Computed values

Q: What does r2SCAN with HSE06 band edges give for Cu on Zr's site in HfZrO4 (space group P-1) (an ordered alloy) (remark: less sure for a partly filled d or f shell; the host's gap may be too narrow; this method missed its lab check)?
A: The (-3/-2) thermodynamic transition level above the valence band edge is 4.05 eV and the (-3/-2) thermodynamic transition level below the conduction band edge is 1.33 eV.